Computed values

* theta-aluminum(III) oxide, -4.5% (001) biaxial strain: r²SCAN (remark: doubtful) mh* (harmonic average over directions) 2.231 m_0
* HfTi₃O₈ [Cmmm]: GFN1-xTB (tight binding) mh* (harmonic average over directions) 0.804 m_0
* Mo₄Se₇S, 2D slab, in-plane εxx = εyy = -1%: GGA-PBEsol mh* (harmonic average over directions) 0.670 m_0, strain energy 3.325 meV/atom, mean in-plane 2D stress (positive = tensile) -1.599 N/m
* Li₂GaInO₄ [C2/m]: DFT-LDA (remark: doubtful) mh* (harmonic average over directions) 1.259 m_0
* Y2ScInN4 [I-4m2], +3% biaxial strain in the (001) plane: PW91 (remark: doubtful) mh* (harmonic average over directions) 0.348 m_0
* Bi2ScAlO6 [P4/mmm], at 8 GPa: GGA-PBE (remark: doubtful) mh* (harmonic average over directions) 1.445 m_0
* Ta2O5 [Pmmn], -1.5% uniaxial strain along [001]: GGA-PBEsol mh* (harmonic average over directions) 2.037 m_0, strain energy 7.117 meV/atom, axial stress under uniaxial loading (tensile positive) -10.89 GPa
* La₂ScInO₆ [P2₁/c]: GGA-PBE (remark: doubtful) mh* (harmonic average over directions) 1.579 m_0
* Cu₂InAlO₄ [P3̄m1]: r2SCAN+rVV10 (remark: doubtful) mh* (harmonic average over directions) 3.372 m_0
* PbHgS₂ [P3m1]: r2SCAN+rVV10 mh* (harmonic average over directions) 0.654 m_0
* ScY2AlO6 [R3], on the lattice of ScIn2AlO6: GGA-PBEsol mh* (harmonic average over directions) 1.532 m_0
* Sn2GeSi7 [Cm], +2% biaxial strain in the (010) plane, other dimensions held: GLLB-SC mh* (harmonic average over directions) 0.163 m_0
* HfZrS4 [P2/m], +2% biaxial strain in the (100) plane: PBE+D3(BJ) mh* (harmonic average over directions) 0.671 m_0, strain energy 8.513 meV/atom, average in-plane stress (tensile positive) 3.037 GPa
* Al₅P₄As [I4̄], -1% (001) biaxial strain: r²SCAN mh* (harmonic average over directions) 0.350 m_0, strain energy 1.871 meV/atom, average in-plane stress (tensile positive) -1.387 GPa
* Bi₃AsSe₃Te₃ [R3m]: PBE+D3(BJ) (remark: doubtful: the gap is so narrow that the bands may be inverted) mh* (harmonic average over directions) 0.083 m_0
* ZrWO₅ [Pm]: r²SCAN mh* (harmonic average over directions) 1.939 m_0
* TlGaAlP3 [Imm2]: GGA-PBE mh* (harmonic average over directions) 0.153 m_0
* M'-YTaO4 [P2/c], at 15 GPa: GGA-PBE mh* (harmonic average over directions) 1.870 m_0
* KBiHf2O6 [I-42m]: GGA-PBEsol (remark: doubtful) mh* (harmonic average over directions) 1.531 m_0
* GeSi3O8 [P3], -1.6% uniaxial strain along [0001]: PBE+D3(BJ) mh* (harmonic average over directions) 1.886 m_0
* MgLa2TiO6 [P21/c], +2.25% shear strain between [010] and [100]: DFT-LDA (remark: doubtful) mh* (harmonic average over directions) 1.157 m_0
* NbSe₂Br₂ [C2/m], under biaxial strain of +3.6% in the (001) plane, other dimensions fixed: DFT-LDA (remark: doubtful) mh* (harmonic average over directions) 1.507 m_0
* GeSiO₄ [P2₁], under biaxial strain of +1.6% in the (001) plane, other dimensions fixed: GGA-PBEsol (remark: doubtful) mh* (harmonic average over directions) 2.801 m_0
* Ga₂AlAs₃ [Cm], -1.5% [100] uniaxial strain: PW91 mh* (harmonic average over directions) 0.096 m_0